First-principles data

At the r2SCAN level, Ni substituting for Si at the (131) twin boundary in C54 TiSi2 (substituting for Si 1.8 Å from the boundary plane, one solute atom per 0.73 nm², with a the shortest axis and c the longest) (remark: not checked against measurements) shows a segregation energy from a substitutional site in bulk TiSi2 (negative if bound) of -0.65 eV.
According to PBEsol, B replacing Si at the N-terminated TiN(111)/C54 TiSi2(001) coincidence interface (1 solute atom/1.38 nm², supercell matching 7:19 surface cells, rotation θ = 4.2°, ε(TiN) = -3.1%, -3.6%, with a < b < c) (remark: not checked against measurements; an idealized interface, with no sites tried inside the TiN; the solute relaxes over 1 Å off that site) has a segregation energy from a substitutional site in bulk TiSi2 (negative if bound) (most stable site) of -1.42 eV.
At the r2SCAN level, an atom of manganese in place of silicon at the coherent boundary between the (001) face of C54 TiSi2 and the O-terminated (0001) face of α-quartz SiO2 (substituting at Si site lying 1.6 Å from the interface plane, 1 solute per 0.59 nm² of interface area, 1:1 surface unit-cell matching, 0.1° relative rotation, SiO2 strains -2.9% and -3.4%, a ≤ b ≤ c axis order) (remark: not checked against measurements; an idealized interface, with no sites tried inside the SiO2) shows a segregation energy from a substitutional site in bulk TiSi2 (negative if bound) of -0.91 eV.
At the r2SCAN level, Cl substituting for Si at the coincidence interface of C54 TiSi2(001) with bcc Ta(110) (substituting on the most open Si site, one solute atom per 1.18 nm², matched at 6:15 surface cells, rotated by 10.7°, Ta strained by 1.6% and 0.2%, with a the shortest axis and c the longest) (remark: not checked against measurements; an idealized interface, with no sites tried inside the Ta) shows a segregation energy from a substitutional site in bulk TiSi2 (negative if bound) of -0.79 eV.
According to r2SCAN, Mn substituting for Si at the coincidence interface of C54 TiSi2(001) with N-terminated wurtzite AlN(000-1) (substituting on the most compressed Si site, one solute atom per 0.79 nm², matched at 4:9 surface cells, rotated by 0.1°, AlN strained by 2.5% and 1.9%, with a the shortest axis and c the longest) (remark: not checked against measurements; an idealized interface, with no sites tried inside the AlN) has a segregation energy from a substitutional site in bulk TiSi2 (negative if bound) of -0.10 eV.
According to r²SCAN+rVV10, Al_Si at the coincidence-site interface between C54 TiSi2(001) and bilayer graphene (substituting on the most compressed Si site, one solute atom per 0.59 nm², matched at 1:4 surface cells, rotated by 0.1°, graphene strained by -2.8% and -3.4%, with a the shortest axis and c the longest) (remark: not checked against measurements; an idealized interface, with no sites tried inside the graphene) has a segregation energy from a substitutional site in bulk TiSi2 (negative if bound) of -0.16 eV.